amorphous indium gallium oxide with an atomic In:Ga ratio of 1:5, Ga atom (bonded to 4 O; 2.71 Å from the defect) at interstitial H (charge -1; as H on metal; nearest metals Ga at 1.7 Å, Ga at 1.8 Å, Ga at 2.7 Å, Ga at 3.2 Å and Ga at 3.2 Å) by HSE06 on r2SCAN geometries (remark: such values missed their lab check; a learned potential made the glass; usually not the lowest form at this charge; the sign means little, as η is near 1) -> ⁷¹Ga quadrupole coupling C_Q (eQV_zz/h) 12.2 MHz
amorphous Ga-Zn oxide (Ga:Zn = 5:1), Ga atom (bonded to 4 O; 3.79 Å from the defect) at an O vacancy holding one H (charge +1; as H on metal; the missing O was bonded to 3 Ga; nearest metals Ga at 1.6 Å, Ga at 2.0 Å, Ga at 3.0 Å, Ga at 3.1 Å and Zn at 3.3 Å) by DFT-r2SCAN (remark: such values missed their lab check; a learned potential made the glass; includes a lasting rearrangement of the glass) -> ⁷¹Ga quadrupole coupling C_Q (eQV_zz/h) 23.0 MHz, EFG asymmetry parameter η 0.26
amorphous Ga2O3, Ga atom (bonded to 4 O; 3.96 Å from the defect) at an O vacancy (charge +2; the missing O was bonded to 3 Ga; nearest metals Ga at 1.9 Å, Ga at 2.2 Å, Ga at 2.9 Å, Ga at 3.0 Å and Ga at 3.2 Å) by LAK on r2SCAN geometries (remark: such values missed their lab check; a learned potential made the glass; includes a lasting rearrangement of the glass) -> ⁷¹Ga quadrupole coupling C_Q (eQV_zz/h) 17.3 MHz
amorphous gallium zinc oxide with an atomic Ga:Zn ratio of 2:1, Ga atom (bonded to 4 O; 2.34 Å from the defect) at interstitial H (charge +1; as a hydroxyl; nearest metals Ga at 2.3 Å, Zn at 2.6 Å, Zn at 2.6 Å, Ga at 3.1 Å and Zn at 3.1 Å) by LAK on r2SCAN geometries (remark: such values missed their lab check; a learned potential made the glass) -> ⁷¹Ga quadrupole coupling C_Q (eQV_zz/h) -16.2 MHz
amorphous indium gallium oxide with an atomic In:Ga ratio of 1:2, Ga atom (neighbours O at 1.81, 1.82 and 1.90 Å; H at 1.62 Å; nearest metal Ga at 3.15 Å; 1.62 Å from the defect) at an O vacancy holding one H (charge +1; as H on metal; the missing O was bonded to 2 In and 1 Ga; nearest metals Ga at 1.7 Å, In at 2.1 Å, In at 2.3 Å, Ga at 3.4 Å and Ga at 3.5 Å) by HSE06 on r2SCAN geometries (remark: such values missed their lab check; a learned potential made the glass) -> ⁷¹Ga quadrupole coupling C_Q (eQV_zz/h) 14.8 MHz, EFG asymmetry parameter η 0.88
amorphous Ga-Zn oxide (Ga:Zn = 1:1), Ga atom (bonded to 5 O; 3.69 Å from the defect) at interstitial H (charge -1; as H on metal; nearest metals Zn at 1.7 Å, Zn at 1.7 Å, Ga at 3.1 Å, Ga at 3.2 Å and Ga at 3.4 Å) by LAK on r2SCAN geometries (remark: such values missed their lab check; a learned potential made the glass; usually not the lowest form at this charge) -> ⁷¹Ga quadrupole coupling C_Q (eQV_zz/h) -19.4 MHz
amorphous In-Ga-Zn-O (In:Ga:Zn = 1:4:1), Ga atom (bonded to 5 O; 3.61 Å from the defect) at interstitial H (charge -1; as a hydroxyl; nearest metals Ga at 2.5 Å, Ga at 2.6 Å, In at 2.8 Å, Ga at 2.8 Å and Ga at 3.6 Å) by LAK on r2SCAN geometries (remark: such values missed their lab check; a learned potential made the glass; metals trap two of the electrons, and in HSE06 such forms are almost never as stable as charge +1) -> ⁷¹Ga quadrupole coupling C_Q (eQV_zz/h) 19.5 MHz
amorphous indium gallium oxide with an atomic In:Ga ratio of 3:1, Ga atom (bonded to 4 O; 2.95 Å from the defect) at an O vacancy (charge +2; the missing O was bonded to 3 In; nearest metals In at 2.4 Å, In at 2.6 Å, In at 2.8 Å, In at 2.8 Å and Ga at 2.9 Å) by DFT-r2SCAN (remark: such values missed their lab check; a learned potential made the glass) -> ⁷¹Ga quadrupole coupling C_Q (eQV_zz/h) 8.0 MHz, EFG asymmetry parameter η 0.65
amorphous gallium zinc oxide with an atomic Ga:Zn ratio of 1:2, Ga atom (bonded to 4 O at 1.80 to 1.92 Å), defect-free, quenched sample 3 by DFT-r2SCAN (remark: such values missed their lab check; a learned potential made the glass) -> ⁷¹Ga quadrupole coupling C_Q (eQV_zz/h) 18.4 MHz, EFG asymmetry parameter η 0.70
amorphous In-Ga-Zn oxide (In:Ga:Zn = 2:3:1), Ga atom (bonded to 5 O; to 4 O without the defect; 2.60 Å from the defect) at interstitial H (charge +1; as a hydroxyl; nearest metals Ga at 2.6 Å, Ga at 2.6 Å, In at 2.7 Å, Zn at 2.8 Å and Ga at 2.8 Å) by DFT-r2SCAN (remark: such values missed their lab check; a learned potential made the glass; includes a lasting rearrangement of the glass) -> ⁷¹Ga quadrupole coupling C_Q (eQV_zz/h) 33.5 MHz, EFG asymmetry parameter η 0.46
amorphous In-Ga-Zn-O (In:Ga:Zn = 1:3:6), Ga atom (bonded to 4 O and 1 H; to 4 O without the defect; 1.89 Å from the defect) at interstitial H (charge -1; as H on metal; nearest metals Zn at 1.7 Å, Ga at 1.9 Å, Ga at 2.8 Å, In at 2.8 Å and Zn at 2.9 Å) by LAK on r2SCAN geometries (remark: such values missed their lab check; a learned potential made the glass; usually not the lowest form at this charge) -> ⁷¹Ga quadrupole coupling C_Q (eQV_zz/h) 17.4 MHz
amorphous indium gallium oxide with an atomic In:Ga ratio of 1:1, Ga atom (bonded to 4 O; 3.71 Å from the defect) at an O vacancy holding two H (charge +2; as one H on metal and a hydroxyl; the missing O was bonded to 2 In and 1 Ga; nearest metals Ga at 1.8 Å, In at 2.3 Å, In at 2.9 Å, In at 3.7 Å and Ga at 3.7 Å) by DFT-r2SCAN (remark: such values missed their lab check; a learned potential made the glass; the sign means little, as η is near 1) -> ⁷¹Ga quadrupole coupling C_Q (eQV_zz/h) 18.1 MHz, EFG asymmetry parameter η 0.93